Simulation summary

r²SCAN predicts that a (210) slab of rock-salt RbF (No. 225) (terminated by RbF over RbF, from the bulk band edges) has an electron affinity of -0.12 eV.
HSE06 predicts that a (121) slab of orthorhombic CaSnO3 (No. 74) (terminated by 2 O over O, from the bulk band edges) has an electron affinity of 3.59 eV.
r2SCAN+U predicts that the (10-1) surface of Sr2MnMoO6 (P21/c) (ending in O over O and O, from the bulk band edges) has an electron affinity of 3.78 eV.
HSE06 gives a (102) slab of monoclinic Sr2RhF7 (No. 14) (terminated by 4 F over F, from the bulk band edges) an electron affinity of 3.69 eV.